optB88-vdW//rev-vdW-DF2 predicts that scission of surface-bound AlH2(CH2CHCH2) into surface-bound AlH2 and CH2CHCH2 on the Al/Ir termination of IrAl(110) (remark: this method puts whole depositions too far uphill; a bond is so stretched that an adsorbate may be little more than its pieces) has a ΔE_rxn (species adsorbed separately) of -0.29 eV.
optB88-vdW//rev-vdW-DF2 gives the elementary step AlH3I* + * → AlH3* + I* on Al3Ta(110) with Al termination (remark: this method puts whole depositions too far uphill) a ΔE_rxn (species adsorbed separately) of -0.15 eV.
r2SCAN+rVV10//rev-vdW-DF2 gives SiH3N(CH3)2* dissociation into N(CH3)2* and SiH3* on Mo(321) (remark: not checked against measurements) a ΔE_rxn (species adsorbed separately) of -1.16 eV.
HSE06-D3(BJ)//r2SCAN+rVV10 predicts that the reaction OH* + CF3COOH → O2CCF3* + H2O (surface group's replacement) on hydroxylated monoclinic ZrO2(-111), with 4.5 bridging OH per nm² (1.33 nm² cell) (remark: not checked against measurements; the product isn't quite the equation's) has a reaction energy after desorption of the gaseous product, relative to the separated reactants of -1.04 eV, a ΔE_rxn from the separated reactants to the adsorbed products, prior to desorption of -1.97 eV and an energy needed to release the adsorbed product into the gas phase of 0.93 eV.
optB88-vdW//r2SCAN+rVV10 predicts that the reaction Ru(tmm)(CO)3 → Ru(tmm)(CO)2* + CO* (Ru(tmm)(CO)3 = tricarbonyl(trimethylenemethane)ruthenium) at a full inhibitor layer of methanethiol (bound by MeSH → CH3S* + ½ H2; 6.3 per nm²) on clean Ru(0001) surface (1.57 nm² surface unit cell) (remark: not checked against measurements; a spectator ligand has slipped on or left its metal; the inhibitors move aside, over an unknown barrier) has an E(adsorbed products) − E(separated reactants) of 0.51 eV.
rev-vdW-DF2 predicts that scission of surface-bound Rh(CH3)(CO)2 into surface-bound Rh(CO)2 and CH3 on the Al/Rh termination of RhAl(110) (remark: this method puts whole depositions too far uphill) has a ΔE_rxn (species adsorbed separately) of -0.38 eV.
rev-vdW-DF2 gives scission of surface-bound Sc(C2H5)Br2 into surface-bound ScBr2 and C2H5 on the Al/Sc termination of Al3Sc(111) (remark: this method puts whole depositions too far uphill) a ΔE_rxn (species adsorbed separately) of 0.11 eV.
rev-vdW-DF2 predicts that the MoO2(NH2)Br2(a) + H(a) → MoO2(NH2)Br(a) + HBr(a) step on a β-Mo2N(001) slab with both Mo and N in the terminating layer (remark: this method puts whole depositions too far uphill) has a ΔE_rxn (species adsorbed separately) of 0.85 eV.